When WO2F2 (space group No. 63) is calculated with r²SCAN+rVV10, the shear modulus of elasticity is 41.0 GPa, the Young's modulus is 98.3 GPa, the Poisson's coefficient ν is 0.20, the theoretical density is 6.78 g/cm3, the inverse volume compressibility is 36.3 GPa and the universal anisotropy index A^U is 2.2.
When MnVO5P (space group No. 2) is calculated with r²SCAN+U, the shear modulus of elasticity is 53.9 GPa, the Young's modulus is 135 GPa, the Poisson's coefficient ν is 0.25, the theoretical density is 3.91 g/cm3, the inverse volume compressibility is 83.7 GPa and the universal anisotropy index A^U is 0.81.